Simulation summary

r2SCAN+D3(BJ) predicts that In3GaSe4 (R3m) (+0.8% uniaxial strain along [11-20]) has a lattice parameter a of 3.953 Å, a cell length c of 50.05 Å, a ρ_calc of 5.344 g/cm³, an avg. NN distance rNN of 2.598 Å, a minimum first-shell coordination distance d_min of Ga of 2.518 Å and a largest Ga–ligand distance in the first coordination shell of 2.616 Å.
r2SCAN predicts that Mg2SSe (P-4m2) has a lattice parameter a of 4.100 Å, a cell length c of 5.787 Å, a ρ_calc of 2.725 g/cm³ and an avg. NN distance rNN of 2.488 Å.